Crystal  Symmetry  Theory  Calculated largest eigenvalue gap in the neighborhood of the Fermi level [eV]  Calculated gap between the highest occupied and lowest unoccupied levels [eV]
In₈P₅As₃  Cm  MS-PBEl  0.487  0.487